Formula  Symmetry  System  lab value  Theory  Remark  E_surf [J m-2]
tetragonal Na14Li(001) slab  P42/mnm  -  -  r²SCAN  -  0.2
hexagonal LaInS2(0001) slab  P63/mmc  -  -  r2SCAN+rVV10  may be polar  0.7
monoclinic SnO(SO4)  C2/c  (111) slab  -  r²SCAN  may be polar  0.7
CsLa3SnTe3  Pmmn  (010) surface  -  r2SCAN+rVV10  -  0.4
rhombohedral Ti3W2B4C4(0001) slab  R-3m  -  -  GGA-PBEsol  -  1.1
trigonal Ca2MgSeS2(11-20) slab  P3m1  -  -  r²SCAN  -  0.9
rock-salt YAs  Fm-3m  (100) surface  -  r2SCAN+rVV10  -  0.9
monoclinic Li2Zr6Ta3C6O6(001) slab  C2/m  -  -  r²SCAN  -  0.5
monoclinic K3BiO(001) slab  P21/m  -  -  r2SCAN+rVV10  -  0.2
PtSbAs  Pbca  (010) surface  -  r2SCAN+rVV10  -  1.2
tetragonal MgGa2SiAs4(001) slab  I-42m  -  -  r²SCAN  -  0.9
monoclinic NiCrO2(11-1) slab  P21/m  -  -  r²SCAN  -  1.1
triclinic MgMoO4(01-1) slab  P-1  -  -  r2SCAN+rVV10  -  0.5
Mg13NbV6F40  Pmmm  (110) surface  -  r2SCAN+U  -  0.9
tetragonal Li3Ti5Ir3Pt2Sn5(102) slab  I-4m2  -  -  r2SCAN+rVV10  may be polar  2.0
K2PbSnIBrCl4  P-1  (010) surface  -  r2SCAN+rVV10  -  0.2
trigonal ReAu11Bi6Sb12Te6(10-10) slab  P-3  -  -  r²SCAN  -  0.5
monoclinic KIrTe3(10-1) slab  P21/m  -  -  r2SCAN+rVV10  -  0.4
rhombohedral LuPa3N4(01-15) slab  R-3m  -  -  r²SCAN  -  1.8
Mg5Zn2O7  Cmc21  (110) surface  -  r²SCAN  -  1.4
monoclinic CuHgSi3P5(001) slab  C2  -  -  r²SCAN  -  0.5
Na3Ge3SbSi2O14  P321  (10-11) surface  -  r²SCAN  -  1.2
monoclinic AsSBr(20-3) slab  P21/c  -  -  r2SCAN+rVV10  -  0.2
orthorhombic Rb2ThO3(001) slab  Immm  -  -  r2SCAN+rVV10  -  0.3
cubic Ta3MoNi2N(331) slab  Fd-3m  no spin  -  r²SCAN  -  3.1
tetragonal Ba2ScGaSnO3(100) slab  P4/nmm  -  -  r²SCAN  -  0.7
2H-Ag(0001) slab  -  -  Ag (Fm-3m): mean surface energy = 1.14 J/m² (crystal-vapour)  r²SCAN  -  0.9
monoclinic HfGeO4(010) slab  P21/c  -  -  r²SCAN  -  0.3
trigonal LaAg4Sc3S8(01-11) slab  P3m1  -  -  r²SCAN  -  0.5
CsCl-type RhAl(211) slab  -  -  -  r²SCAN  -  2.3
Hf3ZrO6  Cmm2  (011) surface  -  LDA  -  2.1
Tl4SiCS6  P-1  (-221) surface  -  r2SCAN+rVV10  -  0.2